## gas-phase dissociation SiF3(dmae)⁺ (rearranged) → SiF2(dmae) + F⁺, dmae: 2-dimethylaminoethoxo
ωB97M-V//ωB97X-D3(BJ) results
remark: not checked against measurements
fragmentation energy at 0 K: 16.26 eV

## aqueous cleavage of the Ge-O bond of GeH(GeH3)2-OH (a cluster model of germanium) by HF with H3O⁺, with 3 extra water molecules treated explicitly, 1 mol L⁻¹ preassembled etchant, via an associative pathway
r²SCAN-D4/SMD//B3LYP-D4 results
remark: this method missed its lab check; no saddle was found, so a constrained structure stands in for it
G_rel(TS2) at 25 °C (Ge–O bond rupture, isolated reactants = 0): 18.6 kJ mol⁻¹

## amorphous oxide of Ga and Zn in the atomic ratio 2:1, Zn atom (with a share of the trapped electrons; neighbours O at 1.94, 1.97 and 1.99 Å; nearest metal Ga at 2.49 Å; 2.74 Å from the defect) at interstitial H (charge -1; as a hydroxyl; nearest metals Ga at 2.5 Å, Ga at 2.5 Å, Zn at 2.6 Å, Zn at 2.7 Å and Ga at 3.1 Å)
LAK ΔSCF on r²SCAN geometries results
remark: not checked against measurements; a learned potential made the glass; metals trap two of the electrons, and in HSE06 such forms are almost never as stable as charge +1; includes a lasting rearrangement of the glass; without the cell's charged background, about 0.2 eV higher per unit of positive charge
ΔBE(Zn 2p) relative to the Zn mean in the defect-free film: 0.09 eV

## low quartz (SiO₂), N in an interstitial position, net charge -1 e
r²SCAN results
Bader charge on a single Si atom at 5.5 Å from the defect centre: 3.22 e

## amorphous In-Ga-Zn oxide (In:Ga:Zn = 2:1:3), Zn atom (bonded to 4 O; 2.56 Å from the defect) at interstitial H (charge -1; as a hydroxyl; nearest metals Zn at 2.4 Å, Zn at 2.6 Å, In at 2.7 Å, In at 2.7 Å and Zn at 2.8 Å)
HSE06 on r²SCAN geometries results
remark: such values missed their lab check; a learned potential made the glass; it may ionize in a larger cell; metals trap two of the electrons, and in HSE06 such forms are almost never as stable as charge +1; includes a lasting rearrangement of the glass
⁶⁷Zn NQCC (C_Q): 14.4 MHz

## amorphous In-Ga-Zn oxide (In:Ga:Zn = 1:2:1), O atom (bonded to 1 In and 3 Zn at 1.90 to 2.23 Å), defect-free, quenched sample 1
HSE06 on r²SCAN geometries results
remark: such values missed their lab check; a learned potential made the glass
¹⁷O C_Q: 1.42 MHz

## amorphous 2:2:1 indium-gallium-zinc oxide, O atom (bonded to 3 In and 1 Ga at 1.94 to 2.36 Å), non-defective cell, melt-quench realization 1
r²SCAN results
remark: such values missed their lab check; a learned potential made the glass
¹⁷O C_Q: 2.89 MHz
η_Q: 0.46

## reaction AsH₂(OH)(g) + e⁻ → AsH(OH)⁻(g) + H(g)
CCSD(T)//ωB97X-D3(BJ) results
remark: not checked against measurements
thermochemical threshold E_th(0 K): 1.97 eV

## Rh₃LaB₂ (space group P6/mmm), relaxed using the r2SCAN functional
r²SCAN + Boltzmann transport with a constant relaxation time results
remark: this method missed its lab check on Hall coefficients for a constant mean free path; so anisotropic that a polycrystal's value can lie far from the mean
low-field Hall coefficient R_0 for H ∥ a at T = 295 K: 2.29 ×10⁻¹⁰ m³/C
initial slope dρ_H/dB of the ordinary Hall resistivity at 295 K for B ∥ c (negative if electron-like): 8.79 ×10⁻¹⁰ m³/C
ordinary R_H at 295 K (low-field limit, directional average, negative if electron-like): 4.45 ×10⁻¹⁰ m³/C

## F adsorbed on clean Ir(111), coverage 23.6 nm⁻², surface unit cell of 0.76 nm²
RPBE//r²SCAN+rVV10 results
remark: a rebuilt layer, which a real surface needn't reach; r2SCAN+rVV10 missed its lab check on level shifts
φ: 7.75 eV
work function shift with respect to the unmodified surface: 2.39 eV

## interstitial Cu atom in a-SiOₓ (x = 1.5), charge +1, Fermi level at the gap centre, ⟨lowest-energy site⟩ averaged over the simulation cells
DD-PBE0 on r²SCAN geometries results
remark: not checked against measurements; the glass is a bond-switching model; the glass settled further in some cells
E_sol vs. isolated Cu atom: -0.77 eV

## Ga–Sb bond cleavage in GaCl₂(H₂O)-SbH₂ (a cluster model of GaSb) by HF in aqueous solution, 1 M etchant, 3 more waters treated explicitly, bond from the metal to the incoming group forms first
LC-ωPBE-D3(BJ)/SMD//B3LYP-D4 results
remark: this method missed its lab check; includes the metal's uptake of water; the metal may hold too few waters
ΔG_RC relative to isolated reactants (T = 25 °C): 2.6 kJ mol⁻¹
Gibbs free energy of the first transition state (Ga-F bond formation and H transfer) relative to the separated reactants at 25 °C: 35.6 kJ mol⁻¹
ΔG for forming the first intermediate, with the bond unbroken and a new non-water ligand on the metal, from the separate reactants at 25 °C: 1.7 kJ mol⁻¹
G(TS2) − G(separated reactants) for H transfer at 25 °C: 62.8 kJ mol⁻¹
Gibbs energy of the 2nd intermediate with respect to the infinitely separated reactants at 25 °C (bond retained, new group other than water coordinated to the metal): 32.5 kJ mol⁻¹
ΔG(TS3, Ga–Sb cleavage) vs. separated reactants at 25 °C: 42.1 kJ mol⁻¹

## gas-phase dissociative electron attachment e⁻ + FeCpCl → FeCp⁻ + Cl
B2GP-PLYP-D3(BJ)//ωB97X-D3(BJ) results
remark: not checked against measurements
thermochemical threshold E_th(0 K): 4.07 eV

## MgAlSi (space group Pnma)
GGA-PBEsol results
remark: not checked against measurements
squared Drude plasma frequency (ħω_p)² along a: 12.5 eV²
squared Drude plasma frequency (ħω_p)² along b: 49.7 eV²
ħ²ω_p² (Drude, E ∥ c): 37.4 eV²

## otherwise H-terminated Si(001)-2×1, band of the antisymmetric Si-H stretch of SiH3 bonded to Si (2 modes per cell) at the reacting site after the step Si2H6(g) → Si2H5* + H* (at the two atoms of one dimer (bare Si and bare Ge)), 2.4 nm² supercell
GGA-PBEsol results
remark: not checked against measurements; the product may have lower forms
integrated IR absorption intensity per cell, polarised along the surface normal: 55 km/mol

## WF₂ + F⁻ channel of DEA to gaseous WF₃
B2GP-PLYP-D3(BJ)//ωB97X-D3(BJ) results
remark: not checked against measurements; a ground state's spin is unsure
thermochemical threshold E_th(0 K): 1.86 eV

## amorphous HfO2 with 6.7 OH per nm², reaction O-H* + Hf(MeCp)2Me(OMe) → O-Hf(MeCp)2(OMe)* + CH4 (Hf(MeCp)2Me(OMe) = methoxo(methyl)bis(methylcyclopentadienyl)hafnium) at a full inhibitor layer of butanethiol (bound by BuSH + OH* → C4H9S* + H2O; 3.3 per nm²), 1.19 nm² cell
ωB97M-V//r²SCAN+rVV10 results
remark: not checked against measurements; a surface atom is drawn up, over an unknown barrier; one patch of a glass that a learned potential made; the separated products may be too high
ΔE_rxn (separated reactants → separated products): -0.62 eV

## P replacing Al at the coincidence heterointerface of RuAl(110) and the Si-terminated (111) face of 3C-SiC, Γ = 1/1.64 atoms/nm², 13:20 interface supercell, twisted by 16.1°, SiC lattice strained 0.8% and -1.3%
r²SCAN results
remark: this method missed its lab check; an idealized interface, with no sites tried inside the SiC; the host has moments that may be an artifact
change in ideal work of separation per segregant atom, Rice-Wang thermodynamic model, segregant on the RuAl fracture surface (negative if embrittling): -0.16 eV
change in interfacial work of separation ΔW_sep per area, solute on the RuAl side after fracture: -0.02 J/m^2

## a-C:H with 36 at.% H (modeled as C₉₆H₅₄), one CO molecule, solute at rest in its lowest-energy site in one amorphous cell, centred 2.67 Å from the nearest atom of the solute-free host, minimum solute–host separation r(O–H) = 2.52 Å
r²SCAN+rVV10 results
remark: the glass is a bond-switching model; for the intact gas, which may also react with the glass
highest harmonic frequency of the guest (host atoms fixed): 2140 cm-1
rigid-host harmonic frequency ω of guest mode 2 (in descending order of frequency): 170 cm-1
rigid-host harmonic frequency ω of guest mode 3 (in descending order of frequency): 110 cm-1
ω_harm of the guest (4th highest mode, fixed host): 90 cm-1
ω_harm of the guest (5th highest mode, fixed host): 80 cm-1
ω_harm of the guest (6th highest mode, fixed host): 60 cm-1

## gas-phase dissociative electron attachment e⁻ + c-C4F8 → c-C4F7⁻ + F, parent molecule: octafluorocyclobutane
B2GP-PLYP-D3(BJ)//ωB97X-D3(BJ) results
remark: not checked against measurements
thermochemical threshold E_th(0 K): 1.67 eV

## bcc-Fe Σ17(530) STGB ([001] tilt axis)
GGA-PBEsol results
remark: the same calculation in r2SCAN missed its lab check
GB energy: 1.913 J/m^2

## the aqueous cleavage of the Si-N bond of Si(CH3)2(NH2)-NHSiH3 (a cluster model of SiCN) by F⁻, 3 further explicit waters, etchant at 1 mol/L, associative path
ωB97M-V/SMD//B3LYP-D4 results
remark: this method missed its lab check; ωB97M-V's Si-N barriers are far below those from measured etch rates
ΔG‡ at 25 °C (maximum rise in G from the reactants or any prior minimum): 97.5 kJ mol⁻¹
log₁₀(k_TST/s⁻¹) per bond (25 °C, [etchant] = 1 M): -4.3
dilute-limit log k at 25 °C (k = second-order Eyring rate constant per bond in M⁻¹ s⁻¹): -4.3

## the second transition state in the aqueous cleavage of the Al-O bond of Al(OH)2(H2O)-OSi(OH)3 (a cluster model of a silicate of Al) by HCl, 3 further explicit waters, etchant at 1 mol/L, its parts already together, a path on which the metal first binds the new group; at this point: H transfer
ωB97M-V/SMD//B3LYP-D4 results
Al-O Wiberg bond order (bond to the leaving group): 0.37
IAO atomic charge at the Al centre: 1.38 e
IAO-derived partial atomic charge on the O being displaced: -0.96 e

## wurtzite Ga0.75Sc0.25N with Al on 8.33% of the cation sites, stress-free, one quasi-random Ga32Sc12Al4N48 cell
r²SCAN+rVV10 results
average volume per cation: 23.83 Å3
c/a ratio: 1.585
u_avg (wurtzite internal parameter): 0.3844

## gas-phase reaction BF2(OH) → BF(OH) + F
a collision-limit estimate on PBE0-D3(BJ) results
remark: not checked against measurements
log10 of an upper bound on the high-pressure rate constant in s⁻¹ at 200 °C: -58.2
log10 of an upper bound on the high-pressure rate constant in s⁻¹ at 300 °C: -45.0
log10 of an upper bound on the high-pressure rate constant in s⁻¹ at 400 °C: -35.8

## amorphous InGaZnO4 of low density (5.24 g/cm³), O atom (bonded to 3 In at 2.05 to 2.13 Å), defect-free, quenched sample 8
LAK on r²SCAN geometries results
remark: such values missed their lab check; a learned potential made the glass
¹⁷O C_Q: 5.19 MHz

## gaseous CH2FCN, name: fluoroacetonitrile
binary-encounter-Bethe (BEB) theory on Hartree-Fock orbitals with an ωB97M-V threshold results
remark: not checked against measurements; its ionization threshold is unsure
electron-impact ionization rate constant (Maxwellian EEDF, T_e = 2 eV): 3.4e-17 m³/s
electron-impact ionization rate constant (Maxwellian EEDF, T_e = 3 eV): 4.4e-16 m³/s
electron-impact ionization rate constant (Maxwellian EEDF, T_e = 5 eV): 4.2e-15 m³/s
electron-impact ionization rate constant (Maxwellian EEDF, T_e = 10 eV): 2.9e-14 m³/s

## COS adsorbed on Ru(0001) precovered with 1 ML H in fcc hollows, 0.99 intact molecules per nm²
vdW-DF2 results
remark: not checked against measurements; partly dissociated, with a bond stretched by over 18%; at best metastable, as a reacted form is lower in r2SCAN+rVV10
energy of adsorption, negative when adsorption is favorable: 0.60 eV

## binding of F⁻ to [YF₅(H₂O)]²⁻ in water to give [YF₆]³⁻ and H₂O
r²SCAN-D4/SMD//B3LYP-D4 with 12 explicit outer waters results
remark: the same calculation in ωB97M-V/SMD missed its lab check; the method's mean absolute error on like measurements is 1.9 log units
log₁₀ K_bind (25 °C): 0.7

## atomic argon (one atom) on a pristine freestanding monolayer h-BN nanosheet
RPBE-D3(0) on r²SCAN+rVV10 geometries results
remark: r2SCAN+rVV10 missed its lab check on the few such cases measured
physisorption energy (negative if bound): -0.081 eV

## SiI₂ transfer from adsorbed cyclo[C(CH₂CH₃)(SiI₂)CHCHCHCH] to the Ru/Si-terminated (110) surface of CsCl-type RuSi to leave adsorbed EtCp
rev-vdW-DF2 results
carbon-silicon distance in the activated complex (bond being broken): 2.99 Å
ν_imag of the transition state (magnitude, slab frozen): 109 cm-1
total net Bader charge of the adsorbed species in the TS geometry: -0.06 e
zero-point vibrational energy correction to the forward reaction barrier: -0.05 eV

## GaN, complex of Ge substituting for Ga and a N self-interstitial, charge 0, Cs symmetry, local vibrational mode: the 2nd highest of 5, mostly of atoms other than the defect's N
r²SCAN results
isotopic shift in harmonic frequency on replacing the defect's ¹⁴N with ¹⁵N: -1.3 cm-1
change in harmonic vibrational wavenumber when one ¹⁴N lying 1.43 Å from the defect's nitrogen is replaced by ¹⁵N: -27.1 cm-1